DFT results

Formula  System  Theory  Remark  Energy required to form the defect in charge state -1 [eV]
interstitial Cl in a-InGaZnO₄ at a reduced density of 4.75 g/cm³  where the charge -1 state is a chloride ion with Cl bound to one In at 2.60 Å and one Ga at 2.67 Å, Fermi energy at the conduction band edge, relative to half a Cl₂ molecule  DD-PBE0  a learned potential made the glass; not checked against measurements; one site in one model; includes a lasting rearrangement of the glass  -2.11